* melt-quenched amorphous InGaZnO<sub>4</sub> (quench rate 270 K/ps), Zn atom (bonded to 4 O; 3.01 Å from the defect) at an O vacancy holding one H (charge +1; as H on metal; the missing O was bonded to 1 In and 2 Zn; nearest metals Zn at 1.8 Å, In at 2.2 Å, Zn at 2.3 Å, In at 2.8 Å and Ga at 3.1 Å): r2SCAN (remark: not checked against measurements; a learned potential made the glass; includes a lasting rearrangement of the glass; without the cell's charged background, about 0.2 eV higher per unit of positive charge; with the core hole its sign may differ) Zn 1s BE shift (initial state only) vs. mean Zn BE of the defect-free film -0.02 eV, Zn 1s BE shift (initial state only, same atom, defective minus pristine) 0.20 eV
* a-In–Ga–Zn–O with cation ratio In:Ga:Zn = 5:1:3, Zn atom (bonded to 4 O; 2.91 Å from the defect) at an O vacancy holding one H (charge +1; as H on metal; the missing O was bonded to 3 In and 1 Zn; nearest metals Zn at 1.6 Å, In at 2.1 Å, In at 2.6 Å, Zn at 3.0 Å and In at 3.0 Å): r2SCAN (remark: not checked against measurements; a learned potential made the glass; without the cell's charged background, about 0.2 eV higher per unit of positive charge; with the core hole its sign may differ) Zn 1s BE shift (initial state only) vs. mean Zn BE of the defect-free film -0.04 eV, Zn 1s BE shift (initial state only, same atom, defective minus pristine) 0.13 eV
* a-In–Ga–Zn–O with cation ratio In:Ga:Zn = 1:3:2, Zn atom (bonded to 4 O; 3.44 Å from the defect) at interstitial H (charge -1; as H on metal; nearest metals Ga at 1.5 Å, Zn at 2.5 Å, In at 2.5 Å, Ga at 3.0 Å and Zn at 3.4 Å): r2SCAN (remark: not checked against measurements; a learned potential made the glass; usually not the lowest form at this charge; without the cell's charged background, about 0.2 eV higher per unit of positive charge; with the core hole its sign may differ) Zn 1s BE shift (initial state only) vs. mean Zn BE of the defect-free film -0.56 eV, Zn 1s BE shift (initial state only, same atom, defective minus pristine) 0.03 eV
* a-In–Ga–Zn–O with cation ratio In:Ga:Zn = 1:3:6, Zn atom (bonded to 4 O; 3.90 Å from the defect) at an O vacancy holding one H (charge -1; as H on metal; the missing O was bonded to 1 In, 2 Ga and 1 Zn; nearest metals Ga at 1.7 Å, Ga at 1.7 Å, Zn at 1.9 Å, In at 2.6 Å and Ga at 3.2 Å): r2SCAN (remark: not checked against measurements; a learned potential made the glass; metals trap two of the electrons, and in HSE06 such forms are almost never as stable as charge +1; without the cell's charged background, about 0.2 eV higher per unit of positive charge; with the core hole its sign may differ) Zn 1s BE shift (initial state only) vs. mean Zn BE of the defect-free film 0.12 eV, Zn 1s BE shift (initial state only, same atom, defective minus pristine) -0.11 eV
* a-In–Ga–Zn–O with cation ratio In:Ga:Zn = 5:1:6, Zn atom (bonded to 4 O; 2.55 Å from the defect) at interstitial H (charge +1; as a hydroxyl; nearest metals Zn at 2.4 Å, Zn at 2.6 Å, In at 2.7 Å, In at 2.9 Å and Zn at 3.0 Å): r2SCAN (remark: not checked against measurements; a learned potential made the glass; without the cell's charged background, about 0.2 eV higher per unit of positive charge; with the core hole its sign may differ) Zn 1s BE shift (initial state only) vs. mean Zn BE of the defect-free film 0.47 eV, Zn 1s BE shift (initial state only, same atom, defective minus pristine) 0.17 eV
* a-Ga-Zn-O (cation ratio Ga:Zn = 1:5), Zn atom (neighbours O at 1.91, 1.95 and 2.01 Å; H at 1.66 Å; nearest metal Ga at 2.76 Å; 1.5 Å from the defect) at an O vacancy holding one H (charge +1; as H on metal; the missing O was bonded to 1 Ga and 3 Zn; nearest metals Zn at 1.5 Å, Zn at 2.1 Å, Zn at 2.1 Å, Ga at 2.4 Å and Zn at 3.4 Å): r2SCAN (remark: not checked against measurements; a learned potential made the glass; without the cell's charged background, about 0.2 eV higher per unit of positive charge; with the core hole its sign may differ) Zn 1s BE shift (initial state only) vs. mean Zn BE of the defect-free film 0.96 eV, Zn 1s BE shift (initial state only, same atom, defective minus pristine) 0.93 eV
* a-In-Zn-O (cation ratio In:Zn = 1:5), Zn atom (bonded to 5 O; 3.31 Å from the defect) at interstitial H (charge -1; as H on metal; nearest metals Zn at 1.6 Å, Zn at 1.7 Å, Zn at 2.4 Å, Zn at 2.6 Å and Zn at 3.1 Å): r2SCAN (remark: not checked against measurements; a learned potential made the glass; usually not the lowest form at this charge; without the cell's charged background, about 0.2 eV higher per unit of positive charge; with the core hole its sign may differ) Zn 1s BE shift (initial state only) vs. mean Zn BE of the defect-free film -0.01 eV, Zn 1s BE shift (initial state only, same atom, defective minus pristine) 0.00 eV
* amorphous In-Zn oxide (In:Zn = 5:1), Zn atom (neighbours O at 1.87, 1.93, 1.99 and 2.00 Å; nearest metal Zn at 2.92 Å; 2.75 Å from the defect) at interstitial H (charge +1; as a hydroxyl; nearest metals Zn at 2.2 Å, In at 2.5 Å, In at 2.5 Å, Zn at 2.7 Å and In at 2.8 Å): r2SCAN (remark: not checked against measurements; a learned potential made the glass; without the cell's charged background, about 0.2 eV higher per unit of positive charge; with the core hole its sign may differ) Zn 1s BE shift (initial state only) vs. mean Zn BE of the defect-free film -0.39 eV, Zn 1s BE shift (initial state only, same atom, defective minus pristine) -0.28 eV
* a-Ga-Zn-O (cation ratio Ga:Zn = 1:2), Zn atom (bonded to 3 O; to 4 O without the defect; 1.52 Å from the defect) at an O vacancy (charge 0; the missing O was bonded to 1 Ga and 3 Zn; nearest metals Zn at 1.5 Å, Ga at 1.7 Å, Zn at 2.0 Å, Zn at 3.1 Å and Zn at 3.2 Å): r2SCAN (remark: not checked against measurements; a learned potential made the glass; with the core hole its sign may differ) Zn 1s BE shift (initial state only) vs. mean Zn BE of the defect-free film 0.63 eV, Zn 1s BE shift (initial state only, same atom, defective minus pristine) 0.40 eV
* a-In–Ga–Zn–O with cation ratio In:Ga:Zn = 1:1:4, Zn atom (bonded to 3 O; to 4 O without the defect; 2.32 Å from the defect) at an O vacancy holding two H (charge +2; as one H on metal and a hydroxyl; the missing O was bonded to 4 Zn; nearest metals Zn at 2.0 Å, Zn at 2.3 Å, Zn at 2.3 Å, Zn at 2.3 Å and Zn at 3.5 Å): r2SCAN (remark: not checked against measurements; a learned potential made the glass; without the cell's charged background, about 0.2 eV higher per unit of positive charge; with the core hole its sign may differ) Zn 1s BE shift (initial state only) vs. mean Zn BE of the defect-free film 0.67 eV, Zn 1s BE shift (initial state only, same atom, defective minus pristine) 0.95 eV
* amorphous In-Ga-Zn oxide (In:Ga:Zn = 4:2:3), Zn atom (bonded to 4 O; 2.67 Å from the defect) at an O vacancy holding one H (charge +1; as H on metal; the missing O was bonded to 2 In and 1 Ga; nearest metals Ga at 1.7 Å, In at 2.2 Å, In at 2.3 Å, Zn at 2.7 Å and Zn at 3.5 Å): r2SCAN (remark: not checked against measurements; a learned potential made the glass; without the cell's charged background, about 0.2 eV higher per unit of positive charge; with the core hole its sign may differ) Zn 1s BE shift (initial state only) vs. mean Zn BE of the defect-free film -0.13 eV, Zn 1s BE shift (initial state only, same atom, defective minus pristine) 0.16 eV
* a-In–Ga–Zn–O with cation ratio In:Ga:Zn = 1:1:2, Zn atom (bonded to 4 O; 3.99 Å from the defect) at interstitial H (charge -1; as a hydroxyl; nearest metals Zn at 2.4 Å, Zn at 2.5 Å, In at 2.7 Å, Zn at 2.8 Å and Zn at 3.3 Å): r2SCAN (remark: not checked against measurements; a learned potential made the glass; metals trap two of the electrons, and in HSE06 such forms are almost never as stable as charge +1; includes a lasting rearrangement of the glass; without the cell's charged background, about 0.2 eV higher per unit of positive charge; with the core hole its sign may differ) Zn 1s BE shift (initial state only) vs. mean Zn BE of the defect-free film -0.23 eV, Zn 1s BE shift (initial state only, same atom, defective minus pristine) 0.18 eV
* a-In-Zn-O (cation ratio In:Zn = 1:3), Zn atom (bonded to 4 O; 3.54 Å from the defect) at interstitial H (charge +1; as a hydroxyl; nearest metals Zn at 2.3 Å, Zn at 2.4 Å, Zn at 2.5 Å, Zn at 2.6 Å and Zn at 2.7 Å): r2SCAN (remark: not checked against measurements; a learned potential made the glass; without the cell's charged background, about 0.2 eV higher per unit of positive charge; with the core hole its sign may differ) Zn 1s BE shift (initial state only) vs. mean Zn BE of the defect-free film 0.19 eV, Zn 1s BE shift (initial state only, same atom, defective minus pristine) 0.01 eV
* a-In-Zn-O (cation ratio In:Zn = 2:1), Zn atom (neighbours O at 1.93, 2.02 and 2.03 Å; H at 1.63 Å; nearest metal Zn at 2.88 Å; 1.63 Å from the defect) at interstitial H (charge -1; as H on metal; nearest metals Zn at 1.6 Å, In at 2.1 Å, In at 3.1 Å, In at 3.6 Å and Zn at 3.6 Å): r2SCAN (remark: not checked against measurements; a learned potential made the glass; usually not the lowest form at this charge; without the cell's charged background, about 0.2 eV higher per unit of positive charge; with the core hole its sign may differ) Zn 1s BE shift (initial state only) vs. mean Zn BE of the defect-free film 0.30 eV, Zn 1s BE shift (initial state only, same atom, defective minus pristine) -0.11 eV
* amorphous In-Ga-Zn oxide (In:Ga:Zn = 2:1:3), Zn atom (neighbours O at 1.93, 1.99, 2.14 and 2.36 Å; H at 1.77 Å; nearest metal Zn at 2.88 Å; 1.77 Å from the defect) at an O vacancy holding one H (charge +1; as H on metal; the missing O was bonded to 2 In and 1 Zn; nearest metals Zn at 1.8 Å, In at 2.0 Å, In at 2.3 Å, In at 3.3 Å and Zn at 3.5 Å): r2SCAN (remark: not checked against measurements; a learned potential made the glass; without the cell's charged background, about 0.2 eV higher per unit of positive charge; with the core hole its sign may differ) Zn 1s BE shift (initial state only) vs. mean Zn BE of the defect-free film 0.42 eV, Zn 1s BE shift (initial state only, same atom, defective minus pristine) 0.51 eV
* amorphous In-Zn oxide (In:Zn = 1:1), Zn atom (neighbours O at 1.95, 1.99 and 2.05 Å; H at 1.64 Å; nearest metal In at 2.87 Å; 1.64 Å from the defect) at interstitial H (charge -1; as H on metal; nearest metals Zn at 1.6 Å, In at 2.1 Å, In at 2.3 Å, Zn at 2.6 Å and Zn at 3.1 Å): r2SCAN (remark: not checked against measurements; a learned potential made the glass; usually not the lowest form at this charge; includes a lasting rearrangement of the glass; without the cell's charged background, about 0.2 eV higher per unit of positive charge; with the core hole its sign may differ) Zn 1s BE shift (initial state only) vs. mean Zn BE of the defect-free film 0.77 eV, Zn 1s BE shift (initial state only, same atom, defective minus pristine) 0.60 eV
* amorphous In-Ga-Zn oxide (In:Ga:Zn = 2:1:1), Zn atom (bonded to 4 O; 3.95 Å from the defect) at an O vacancy holding two H (charge 0; as two H on metals; the missing O was bonded to 1 In, 1 Ga and 2 Zn; nearest metals In at 1.9 Å, Ga at 2.0 Å, Zn at 2.1 Å, Zn at 2.2 Å and Zn at 3.6 Å): r2SCAN (remark: not checked against measurements; a learned potential made the glass; with the core hole its sign may differ) Zn 1s BE shift (initial state only) vs. mean Zn BE of the defect-free film 0.37 eV, Zn 1s BE shift (initial state only, same atom, defective minus pristine) 0.05 eV